Computed values

Compound, Case, Method, Remark, Result
In-Zn-O in the amorphous phase (In:Zn at. ratio 1:2), "O atom (bonded to 1 In and 3 Zn; 2.93 Å from the defect) at an O vacancy holding one H (charge +1; as H on metal; the missing O was bonded to 2 In and 1 Zn; nearest metals Zn at 1.8 Å, In at 2.0 Å, In at 2.3 Å, In at 3.2 Å and Zn at 3.5 Å)", HSE06 on r²SCAN geometries, "such values missed their lab check; a learned potential made the glass; the sign means little, as η is near 1", quadrupole coupling C_Q of ¹⁷O 2.43 MHz
alpha-cristobalite SiO2 (101) surface carrying 4.9 × 10¹⁴ single silanols/cm², "band of the O-H stretch of weakly hydrogen-bonded OH bonded to Si (one mode per cell) at the reacting site after the step O-Ru(C5H5)(CO)2* + H2O → O-Ru(OH)(CO)2* + CpH (earlier: RuCpEt(CO)2 binds at O-H and loses Et as C2H6), 1.6 nm² supercell", r²SCAN+rVV10, not checked against measurements; the product may have lower forms, "infrared intensity (per cell, field normal to the surface) 10 km/mol"
amorphous In-Zn oxide (In:Zn = 2:1), "In atom (bonded to 5 O; 2.82 Å from the defect) at interstitial H (charge -1; as a hydroxyl; nearest metals Zn at 2.4 Å, Zn at 2.6 Å, In at 2.7 Å, In at 2.8 Å and In at 2.8 Å)", r²SCAN, "such values missed their lab check, which had only other elements; a learned potential made the glass; it may ionize in a larger cell; metals trap two of the electrons, and in HSE06 such forms are almost never as stable as charge +1", quadrupole coupling C_Q of ¹¹⁵In -94 MHz; field-gradient asymmetry η 0.86
an extra Rh atom in organosilicate glass (SiCOH) with CH2 as a quarter of its bridges, "charge +1, Fermi level at mid-gap, mean over cells' lowest sites", DD-PBE0 on r²SCAN geometries, not checked against measurements; the glass is a bond-switching model; this method may prefer other sites, solution energy (against a free Rh atom) -0.96 eV